DFT results

We ran r2SCAN+rVV10 on C₂₂H₂₄Cl₂Cu₂F₂N₄O₁₂ (P1̄, No. 2) and found that its mean Bader basin volume (N) is 12.0 Å³, its mean Bader basin volume (H) is 5.5 Å³, its mean Bader basin volume (Cu) is 10.4 Å³, its mean Bader basin volume (C) is 9.0 Å³, its mean Bader basin volume (O) is 15.5 Å³ and its mean Bader basin volume (Cl) is 5.5 Å³.
We ran r2SCAN+U+rVV10 on KLiFeBr5 (C2/c) and found that its nearest neighbours (Fe–Br) is 2.35 Å, its nearest neighbours (Li–Br) is 2.43 Å and its nearest neighbours (K–Br) is 3.18 Å.
We ran r2SCAN+rVV10 on C5H7Cl4N2Sb (P21/c) and found that its energy of formation is -0.43 eV/atom.
We ran r2SCAN on Sc₂Fe₆Ge₃ (P6̄2m, No. 189) and found that its nearest neighbours (Fe–Fe) is 2.35 Å, its nearest neighbours (Fe–Ge) is 2.42 Å and its nearest neighbours (Sc–Ge) is 2.88 Å.
We ran r2SCAN on Mg3Ag2Bi (P4/mmm) and found that its states at the Fermi level is 0.27 per eV per atom.
When CuGa₂Al (P2₁/m, No. 11) is calculated with r2SCAN, the nearest neighbours (Cu–Al) is 2.46 Å and the nearest neighbours (Ga–Ga) is 2.49 Å.
We ran r2SCAN+U shifted to the HSE06 gap on FrMo3O8 (P-3m1) and found that its calculated onset above band gap is 0.18 eV, its onset of direct absorption at 10 per μm is 2.68 eV, its direct absorption at 589 nm is 0.00 per μm and its efficiency of an ideal solar cell 0.5 μm thick by direct absorption is 12.5 %.
When B2 uranium monoarsenide is calculated with r2SCAN, the calculated band gap with spin-orbit coupling is 0.00 eV. Measurements on UAs (Fm-3m) find a band gap of 0 eV (a metal, no gap).
We ran r2SCAN+rVV10 on C₁₅H₁₈ClNO₄S (P2₁, No. 4) and found that its energy above hull is 191 meV/atom, its cohesive energy is 4.74 eV/atom and its density is 1.44 g/cm³.
When K3YBi2S6 (C2/m) is calculated with r2SCAN+rVV10, the electrons per atom (filled shells, S 3p) is 4.9 and the band centre from the valence band top (filled shells, S 3p) is -1.68 eV.
We ran r2SCAN on Zr₂Ru₅GaB₂ (P4/mbm, No. 127) and found that its energy of formation is -0.68 eV/atom.
When Sc₂Te₅O₁₃ (P1̄, No. 2) is calculated with r2SCAN+rVV10, the electron mass (at 45° from b) is 1.4 m_e, the electron mass (at 39° from c) is 1.6 m_e and the electron mass (at 21° from the normal to the bc plane) is 3.4 m_e.
When Zr₂GeN (P6₃/mmc, No. 194) is calculated with r2SCAN, the shear modulus is 80.9 GPa, the Young's modulus is 209 GPa, the Poisson ratio is 0.29, the density is 7.04 g/cm³, the hydrostatic bulk modulus is 166 GPa and the universal anisotropy index is 0.53.
When TmNi4B (P6/mmm) is calculated with r2SCAN, the colour CIELAB (L*) is 83, the colour CIELAB (a*) is 0.00, the colour CIELAB (b*) is 2 and the colour CIELAB (C*) is 2.
We ran r2SCAN on LaY₂Cu₂Al₇ (R3̄m, No. 166) and found that its elastic constant (C11) is 174 GPa, its elastic constant (C12) is 43.4 GPa, its elastic constant (C13) is 54.7 GPa, its elastic constant (C33) is 173 GPa, its elastic constant (C44) is 79.4 GPa and its elastic constant (C14) is -3.7 GPa.
We ran r2SCAN+U on Sr2Co(CO3)F5 (P21/c) and found that its nearest neighbours (C–O) is 1.28 Å, its nearest neighbours (Co–F) is 1.83 Å and its nearest neighbours (Sr–F) is 2.43 Å.
When MgGa₂TeS₆ (C2/c, No. 15) is calculated with r2SCAN shifted to the HSE06 gap, the refractive index at 589 nm (along b) is 3.02, the refractive index at 589 nm (nearly perpendicular to the bc plane) is 3.15 and the refractive index at 589 nm (at 6° from c) is 3.23.
We ran r2SCAN+rVV10 shifted to the HSE06 gap on TlIn₂GaCl₆ (R3, No. 146) and found that its onset of direct absorption at 1 per μm is 3.26 eV, its calculated onset above band gap is 0.25 eV, its onset of direct absorption at 10 per μm is 3.27 eV, its direct absorption at 589 nm is 0.00 per μm and its efficiency of an ideal solar cell 0.5 μm thick by direct absorption is 2.3 %.
We ran r2SCAN+U+rVV10 shifted to the HSE06 gap on Tl₂HgVCl₆ (I4/m, No. 87) and found that its refractive index at 589 nm (across c) is 2.42 and its refractive index at 589 nm (along c) is 2.09.
We ran r2SCAN on MoPt₉Al₂ (P4/mmm, No. 123) and found that its states at Fermi level with spin-orbit coupling is 0.43 per eV per atom.
We ran r2SCAN on La₂MnNi₉ (Cmmm, No. 65) and found that its magnetisation is 0.44 T and its spin polarisation at Fermi level is -51 %.
We ran r2SCAN shifted to the HSE06 gap on BaY2Si2S8 (Cc) and found that its onset of direct absorption at 1 per μm is 3.87 eV, its calculated onset above band gap is 0.03 eV, its onset of direct absorption at 10 per μm is 4.29 eV, its direct absorption at 589 nm is 0.00 per μm and its efficiency of an ideal solar cell 0.5 μm thick by direct absorption is 0.1 %.
We ran r2SCAN+rVV10 on Rb₂PdVS₄ (Fddd, No. 70) and found that its net moment is 0.00 μB/atom.
When TiPd2Cu2 (C2/m) is calculated with r2SCAN, the volume is 13.7 Å³/atom.
When Rb₂Ce₂Te₅ (Cmce, No. 64) is calculated with r2SCAN+rVV10, the volume is 36.1 Å³/atom.
We ran r2SCAN+U shifted to the HSE06 gap on Mn2(SO4)3 (P21/c) and found that its refractive index at 589 nm (at 16° from a) is 1.86, its refractive index at 589 nm (at 20° from c) is 1.93 and its refractive index at 589 nm (along b) is 2.03.
When Mg5Sn4Bi (P4/mmm) is calculated with r2SCAN, the interband ε2 (3 eV) is 17 and the interband ε2 (5 eV) is 3.0.
We ran r2SCAN shifted to the HSE06 gap on BaZn₂(SeO₃)₂Cl₂ (R3̄m, No. 166) and found that its refractive index at long wavelengths is 1.84, its electronic permittivity is 3.39, its refractive index at 589 nm is 1.87, its birefringence at long wavelengths is 0.049, its birefringence at 589 nm is 0.054 and its Abbe number is 41.
We ran r2SCAN on VSb(SeO₃)₄ (P2₁/c, No. 14) and found that its site moments (V) is 1.51 μB.
When Ca2CeN2 (R-3m) is calculated with r2SCAN+rVV10, the mean Bader charge (Ce) is 1.86 e and the mean Bader charge (N) is -1.87 e.
We ran r2SCAN on La₂Pd₆Zn (P3̄m1, No. 164) and found that its elastic constant (C11) is 183 GPa, its elastic constant (C12) is 83.5 GPa, its elastic constant (C13) is 89.3 GPa, its elastic constant (C33) is 145 GPa, its elastic constant (C44) is 24.9 GPa and its elastic constant (C14) is 11.2 GPa.
We ran r2SCAN on ThCr2Si2-type NpCo₂Si₂ and found that its volume is 14.7 Å³/atom.